{"formula": "otherwise H-covered diamond(110)", "case": "reaction C2H4(g) → C2H4* (addition to dangling bonds; one C atom bonds to the bare site) at a bare C atom, a neighbouring C bears H, 1.07 nm² cell", "xc": "ωB97M-V//r2SCAN+rVV10", "remark": "not checked against measurements", "adsorption energy before reaction (negative if bound) [eV]": -0.25, "energy of the product relative to the separated reactants [eV]": -0.11}